Computed values

Formula & System & Functional & Remark & Molecular adsorption energy (negative if bound) [eV] \\
\hline
a-Al$_2$O$_3$ slab with 7.2 surface OH per nm² & MoCl5 adsorbed on a full inhibitor layer of butyltrihydroxysilane (bound by Si(nBu)(OH)3 + OH* → SiC4H11O3* + H2O; 3.6 per nm²), surface cell area 1.11 nm² & optB88-vdW//r2SCAN+rVV10 & not checked against measurements; one patch of a glass that a learned potential made; the slab has a lower form & -0.68 \\
clean, unfunctionalized surface of amorphous HfO$_2$ & Mo(CO)6 adsorbed, surface cell area 1.19 nm² & rev-vdW-DF2//r2SCAN+rVV10 & this method missed its lab check on desorption; one patch of a glass that a learned potential made & -0.84 \\
W(110), with half a layer of O in threefold hollows (2×1) & MoO2Cl2 adsorbed on a full inhibitor layer of (dimethylamino)trimethylsilane (bound by SiMe3(NMe2) → SiC3H9* + C2H6N*; 1.2 per nm²), less one molecule per cell,, 1.70 nm² cell & rev-vdW-DF2//r2SCAN+rVV10 & not checked against measurements & -1.87 \\
model SiOCH: methylated a-SiO$_2$, 2.8 Si-CH$_3$ nm⁻², 1.4 OH nm⁻² & bis(N,N'-diisopropylacetamidinato)cobalt adsorbed on a full inhibitor layer of (dimethylamino)trimethylsilane (bound by SiMe3(NMe2) + H* → SiC3H9* + C2H7N; 0.7 per nm²), surface cell area 1.45 nm² & ωB97M-V//r2SCAN+rVV10 & not checked against measurements; one patch of a glass that a learned potential made; the slab may have a lower form & -0.99 \\
hydroxylated rutile SnO$_2$(110) with terminal and bridging OH at 4.7 and 4.7 per nm² respectively & MoO2Cl2 adsorbed, surface cell area 1.29 nm² & r2SCAN+rVV10 & not checked against measurements; sensitive to the slab's thickness & -1.04 \\
Mo (110), bare & bis(acetylacetonato)dicarbonylruthenium adsorbed, surface cell area 1.54 nm² & optB88-vdW//r2SCAN+rVV10 & not checked against measurements; the adsorbed molecule has a nearly broken bond & -4.71 \\
disordered RuO2 layer on Ru(0001), with 3.8 OH per nm² (a model of ruthenium's native oxide) & tricarbonyl(trimethylenemethane)ruthenium adsorbed on a full inhibitor layer of acetylacetone (enol) (bound by Hacac + OH* → C5H7O2* + H2O; 2.5 per nm²), 1.57 nm² cell & r2SCAN+rVV10 & not checked against measurements; one patch of a glass that a learned potential made & -0.99 \\
bare TiN(100) & Mo(CO)6 adsorbed on a full inhibitor layer of hexanethiol (bound by HexSH → C6H13S* + ½ H2; 5.6 per nm²), 1.78 nm² cell & r2SCAN+rVV10 & not checked against measurements; its electronic state is in doubt & -0.31 \\